Compound  Space group  Method  Remark  Result
Ni₃BaSe₄  P2₁/c, no. 14  r2SCAN  -  largest atomic moment 0.94 μB; magnetisation 0.00 T; size of the spin polarisation at Fermi level 0.00 %
SnFe₂Ge  P6/mmm, no. 191  r2SCAN  -  largest atomic moment 2.57 μB; magnetisation 0.83 T; size of the spin polarisation at Fermi level 9 %; lead of parallel spins over the best other order 12 meV per magnetic atom
InZn₂O₄  P1̄, no. 2  r2SCAN  -  largest atomic moment 0.57 μB; magnetisation 0.00 T; lead of parallel spins over the best other order -6 meV per magnetic atom
Hf2TiO5  Pbca  r2SCAN+U  -  largest atomic moment 1.07 μB; magnetisation 0.00 T; lead of parallel spins over the best other order -340 meV per magnetic atom
Cu3FeGa2Rh2O9  P-6m2  r2SCAN+U  the magnetic order is undecided  largest atomic moment 3.67 μB; magnetisation 0.10 T; lead of parallel spins over the best other order -363.9 meV per magnetic atom
Zn₃Mn₂Sb₄  P3̄m1, no. 164  r2SCAN+rVV10  -  largest atomic moment 3.92 μB; magnetisation 0.45 T; size of the spin polarisation at Fermi level 32 %; lead of parallel spins over the best other order 47 meV per magnetic atom
Mn₅Mg₆Li₂₇N₂₂  P1, no. 1  r2SCANh  the magnetic order is undecided  largest atomic moment 1.61 μB; magnetisation 0.16 T; lead of parallel spins over the best other order 1 meV per magnetic atom
Al₈Fe₄Sm  P1, no. 1  r2SCAN  4f moments left out; the magnetic order is undecided  largest atomic moment 2.93 μB; magnetisation 0.00 T; size of the spin polarisation at Fermi level 0.00 %; lead of parallel spins over the best other order -4 meV per magnetic atom